Simulation summary

- NaNbO2F2 (space group P21/c, No. 14): r2SCAN + spin-orbit coupling r2SCAN gap with SOC 3.90 eV
- Ba2ZnGa5 (space group Cmcm, No. 63): DFT (r2SCAN) occupation n_4p per Ga atom 2.4, Ga 4p-band center vs. EF (occupied states) -2.64 eV
- Ag6ClF5 (space group C2/m, No. 12): DFT (r2SCAN) volume 15.4 A^3/atom
- Na2LiAlP2 (space group Cmce): DFT (r2SCAN) occupation n_3p per Al atom 2.0, occupation n_3p per P atom 4.4, mean energy of the filled phosphorus 3p states measured from the valence band edge -1.70 eV
- KLiMg2Br6 (space group C2/c, No. 15): r2SCAN+rVV10 mean atoms-in-molecules (AIM) basin volume for K 21.5 Å³, mean atoms-in-molecules (AIM) basin volume for Li 4.0 Å³, mean atoms-in-molecules (AIM) basin volume for Mg 6.6 Å³, mean atoms-in-molecules (AIM) basin volume for Br 45.5 Å³
- BaRhGa3 (space group Imma, No. 74): DFT (r2SCAN) average Bader charge of Ba 1.19 e, average Bader charge of Rh -1.06 e, average Bader charge of Ga -0.04 e
- Ga2SnTe (space group I-42d, No. 122): r2SCAN+rVV10 elastic tensor component C11 70.3 GPa, elastic tensor component C12 36.4 GPa, elastic tensor component C13 33.6 GPa, elastic tensor component C33 71.8 GPa, elastic tensor component C44 33.7 GPa, elastic tensor component C66 35.9 GPa
- KBa2Zn3F12 (space group R-3m, No. 166): DFT (r2SCAN) calculated band gap Eg 0.00 eV